First-principles data

Task: estimate the PBEsol, quasi-harmonic to first order result for ReB6 [P-6m2, hexagonal].
Answer: mean linear thermal expansion at 300 K by PBEsol 4.6 10⁻⁶/K, mean linear thermal expansion from 300 to 1000 K by PBEsol 6.6 10⁻⁶/K and mean Grüneisen parameter at 300 K by PBEsol 1.22

Task: estimate the PBEsol, quasi-harmonic to first order result for Zr3B4 [Immm, orthorhombic].
Answer: mean linear thermal expansion at 300 K by PBEsol 5.7 10⁻⁶/K, mean linear thermal expansion from 300 to 1000 K by PBEsol 7.1 10⁻⁶/K, mean Grüneisen parameter at 300 K by PBEsol 1.32 and thermal pressure coefficient at 300 K by PBEsol 3.39 MPa/K